* an N dangling bond (backed by two Si) with added CH3 near the interface of nitrided SiO2 on Si(001), 2.0 Å into the amorphous SiO2 from interface 2: DFT-HSE06 (remark: one site in one model; the site was built around H, so may be tight; a lower structure may be missing; not checked against measurements) passivation reaction energy (negative if exothermic) exchanging atoms with graphite and H2 molecules (Fermi level at mid-gap of Si) -0.74 eV, E(products) − E(reactants) for passivation by CH4 yielding 1/2 H2, with ε_F at silicon midgap 0.63 eV
* a Si dangling bond (backed by two Si and one O) with added CH3 near the interface of HfO2 on Si(001), 0.5 Å into the Si from interface 1, the upper (001) face of Si against HfO2: HISS (remark: one site in one model; the site was built around H, so may be tight; a lower structure may be missing; not checked against measurements) passivation reaction energy (negative if exothermic) exchanging atoms with graphite and H2 molecules (Fermi level at mid-gap of Si) -1.89 eV, E(products) − E(reactants) for passivation by CH4 yielding 1/2 H2, with ε_F at silicon midgap -0.44 eV